Calculated properties

We ran rev-vdW-DF2 on NiCl adsorbed on Ni-terminated δ-Ni2Si(100) (axes b < a < c) precovered with 22.9 Ni per nm² (periodic surface cell of 1.05 square nanometres) and found that its shortest Ni-Ni bond length at the adsorbate/surface interface is 2.37 angstrom, its shortest Cl-Ni distance (adsorbate Cl, surface Ni) is 2.21 angstrom and its Ni–Cl bond distance in the adsorbate is 2.19 angstrom.